First-principles data

alpha-LiBi; SCAN; DOS within ~0.4 eV of E_F 0.318 states/eV per atom
monoclinic YSc5S6 [C2/m]; HISS+SOC; DOS within ~0.4 eV of E_F 0.410 states/eV per atom
cubic Ra2Si [Fm-3m], N substitutional on Si (NSi), 1 in 8; TASK; theoretical width of the largest electronic gap close to E_F 0.464 eV; theoretical energy gap between occupied and unoccupied states 0.000 eV
orthorhombic La3YBi3Sb [Amm2]; r²SCAN; average distance d_avg from Bi to the 6 nearest atoms 3.282 Å
monoclinic Cu2Ga4P2Se3S [C2]; r²SCAN+D3(BJ)-ATM; formation energy per atom -0.57 eV/atom
AlB3P4 [R3m], N substituting for P (site 3 of 4), 1 in 16; r²SCANh; theoretical width of the largest electronic gap close to E_F 1.072 eV; theoretical energy gap between occupied and unoccupied states 1.072 eV
rhombohedral Sn2Ge3SiN8 [R3m]; vdW-DF2; theoretical width of the largest electronic gap close to E_F 1.535 eV; theoretical energy gap between occupied and unoccupied states 1.535 eV
orthorhombic Cu3VSe2Te2 [Cmm2], neutral vacant Cu site (Va_Cu) (site 1 of 2), 32-atom cell, from the pure elements; HSE06 (remark: doubtful: it includes the strain energy of another functional's geometry); ΔE_f 1.39 eV
BaAu4As2, (100) thin film, about 12 Å thick (on the ordered crystal's own axes), with Cu for the outermost Au; r²SCAN; work function φ 4.57 eV
orthorhombic MgScCrS4 [Imma], neutral Cr antisite on the Mg site (CrMg), 28-atom cell; B3LYP; theoretical width of the largest electronic gap close to E_F 1.661 eV; theoretical energy gap between occupied and unoccupied states 1.661 eV; total spin moment per cell 16 μ_B; largest atomic spin magnetic moment 3.422 μ_B
rhombohedral ScGaN2 [R-3m], neutral vacant Ga site (VGa), 28-atom cell; DD-PBE0 (remark: doubtful: the moment doesn't fit the electron count, so bands are partly filled on this k-mesh); theoretical width of the largest electronic gap close to E_F 1.905 eV; theoretical energy gap between occupied and unoccupied states 0.000 eV; total spin moment per cell 1.75 μ_B; largest atomic spin magnetic moment 0.174 μ_B
LaAlGe [P63/mmc], In substituting for Al, 1 in 12; r²SCAN+SOC; DOS within ~0.4 eV of E_F 0.379 states/eV per atom